When an In atom (bonded to 4 O at 2.03 to 2.10 Å) in underdense amorphous InGaZnO₄ of density 5.53 g/cm³ (melt-quench model no. 6, without defects) is calculated with LAK on r2SCAN geometries (remark: such values missed their lab check, which had only other elements; a learned potential made the glass; the sign means little, as η is near 1), the QCC C_Q for In-115 is -126 MHz.